Task: estimate the SevenNet-0 (machine-learned potential) result for a (100) slab of rutile GeO2 (6.7 Å thick film).
Answer: surface energy 0.78 J m-2

Q: What does GGA-PBEsol give for the (010) surface of V2HfTa2C5 in Immm (6.6 Å film)?
A: The surface energy is 1.57 J m-2.

Task: estimate the GGA-PBEsol result for the (100) surface of PbGeSSe in Pmn21 (10.2 Å film).
Answer: surface energy 0.38 J m-2

Q: What does rev-vdW-DF2 give for a (110) slab of fluorite-type CoSi2 in #225 (9.4 Å thick film) (remark: doubtful: it includes the strain energy of another functional's geometry)?
A: The surface energy is 1.97 J m-2.

Task: estimate the GGA-PBEsol result for a (001) slab of tetragonal NiLaBN in #129 (14.9 Å thick film).
Answer: surface energy 1.00 J m-2

Task: estimate the GGA-PBEsol result for a (11-20) slab of rhombohedral AlScMgO4 in #160 (8.1 Å thick film).
Answer: surface energy 1.33 J m-2

Q: What does GGA-PBEsol give for a (11-20) slab of trigonal SnHgN2 in #156 (5.3 Å thick film)?
A: The surface energy is 0.93 J m-2.

Task: estimate the GGA-PBEsol result for a (110) slab of B3 AlP (17.4 Å thick film).
Answer: surface energy 1.00 J m-2

Task: estimate the r²SCAN result for a (001) slab of tetragonal WPbS4 in #88 (15.5 Å thick film) (remark: doubtful: it includes the strain energy of another functional's geometry).
Answer: surface energy 0.10 J m-2

Task: estimate the GGA-PBE result for a (110) slab of Heusler SnMnNi2 in #225 (6.4 Å thick film).
Answer: surface energy 1.24 J m-2

Q: What does GGA-PBE give for the (11-20) surface of BaAgBi in P63/mmc (9.8 Å film) (remark: doubtful: it includes the strain energy of another functional's geometry)?
A: The surface energy is 0.55 J m-2.

Q: What does GGA-PBEsol give for the (11-20) surface of GaAlNP in P3m1 (3.5 Å film)?
A: The surface energy is 0.43 J m-2.

Q: What does GGA-PBEsol give for a (111) slab of L12 Au3Pd (4.7 Å thick film)?
A: The surface energy is 1.25 J m-2.

Q: What does GGA-PBE give for the (001) surface of α-Bi2Pd in C2/m (22.4 Å film)?
A: The surface energy is 0.40 J m-2.

Task: estimate the GGA-PBEsol result for the (11-20) surface of AgCd in P-6m2 (6.0 Å film).
Answer: surface energy 0.86 J m-2

Task: estimate the PBE+D3 result for a (100) slab of orthorhombic AlIn4P5 in #44 (4.1 Å thick film) (remark: doubtful: it includes the strain energy of another functional's geometry).
Answer: surface energy 0.69 J m-2

Task: estimate the GGA-PBEsol result for a (110) slab of monoclinic Ga4GeS8 in #12 (7.0 Å thick film) (remark: doubtful: it includes the strain energy of another functional's geometry).
Answer: surface energy -0.01 J m-2

Task: estimate the GGA-PBEsol result for the (11-20) surface of InAlSb2 in R3m (8.9 Å film).
Answer: surface energy 0.53 J m-2

Task: estimate the PET-MAD-S 1.6 (machine-learned potential) result for a (110) slab of tetragonal Sc4YN5 in #87 (15.3 Å thick film).
Answer: surface energy 2.05 J m-2

Q: What does MACE-MPA-0 (machine-learned potential) give for the (11-20) surface of delafossite YCuO2 in R-3m (3.5 Å film)?
A: The surface energy is 0.75 J m-2.

Task: estimate the PBE+D3(BJ) result for a (010) slab of monoclinic AlGaB2N4 in #8 (4.2 Å thick film) (remark: doubtful: it includes the strain energy of another functional's geometry).
Answer: surface energy 1.79 J m-2

Task: estimate the LDA result for a (001) slab of cubic Ni in #225 (8.7 Å thick film) (remark: doubtful: it includes the strain energy of another functional's geometry).
Answer: surface energy 2.87 J m-2
When Ni (Fm-3m) is measured, the mean surface energy is 1.94 J/m² (at melting point, in vacuum, zero creep).

Task: estimate the GGA-PBE result for a (100) slab of orthorhombic Al2NiPt in #31 (6.2 Å thick film).
Answer: surface energy 1.59 J m-2

Q: What does r²SCAN give for a (11-20) slab of rhombohedral AlY3N4 in #166 (6.7 Å thick film)?
A: The surface energy is 1.79 J m-2.